Simulation summary

MgCuVO₄ [Cmcm, no. 63] by r²SCAN → maximum local spin moment 0.000 Bohr magnetons
GdRu₂ [Fd3̄m, no. 227], fixed GdFe₂ cell by PBEsol → maximum local spin moment 6.765 Bohr magnetons